PBE run on Zn₂CdS₃ in Cmc2₁, #36 finished: average nearest-neighbor distance around Zn (CN = 4) = 2.362 angstrom
PBE run on PdNiGaAl in P4mm (remark: doubtful: it includes the strain energy of another functional's geometry) finished: formation energy from the elements = -0.57 eV/atom
PBEsol run on (010)-oriented PdSeS surface in Pca2₁, #29, 11.4 Å thin film finished: surface energy = 0.85 J/m2
PBEsol run on WTi₃Si₄ in Pmm2, #25, Mn(Ti) defect (site 1 of 3), substituted fraction x = 1/12 finished: substitutional energy = 0.56 eV
PET-OMat-S (machine-learned potential) run on TiMoNi4 in C2/m finished: compression modulus = 196 GPa
PBEsol run on (100)-oriented Y₂Si₃N₄O₃ melilite surface, 7.6 Å thin film finished: conduction band minimum below the vacuum level = 2.97 eV
MACE-MPA-0 (machine-learned potential) run on CaMg4Hf in P-6m2 finished: elastic stiffness constant C44 = 2.00 GPa
MACE-MPA-0 (machine-learned potential) run on LaYTa₂O₈ in P2, #3 finished: volume = 13.4 Å³/atom
PBE0@PBE run on β-Si3N4 in P63/m, (0001) surface, 4.4 Å film finished: conduction band minimum below the vacuum level = 3.77 eV; vs observed: Si3N4 (amorphous): electron affinity = 2.1 eV
PW91 run on (010)-oriented GeSc₂Se₂Te₂ surface in Imm2, #44, 8.7 Å thin film finished: ionization potential = 4.90 eV
PBE run on ordered W₀.₆Mo₀.₄ in C2/m, #12 finished: a = 13.09 angstrom, unit-cell parameter b = 4.485 angstrom, lattice constant c = 2.749 angstrom, density = 15.45 g/cc, average nearest-neighbour interatomic distance = 2.746 angstrom, β angle of the conventional unit cell = 98.03 deg
PBEsol run on In₃Ga₃AsP₅ in Cm, #8 finished: average nearest-neighbor distance around As (CN = 4) = 2.530 angstrom, average nearest-neighbor distance around P (CN = 4) = 2.458 angstrom
EAM (force field) run on Fe₅Ni in Cmmm, #65 finished: volume = 11.7 Å³/atom
HSE06@PBE run on (100)-oriented Ga₃P₂As surface in Imm2, #44, 5.8 Å thin film finished: calculated band gap = 0.93 eV
PBEsol run on (11-20)-oriented SrZn₂Sb₂ surface in P-3m1, #164, 9.0 Å thin film finished: ionization potential = 3.78 eV
GW (G0W0 from PBE) run on Sc2InGaO6 in R3 finished: calculated band gap = 4.79 eV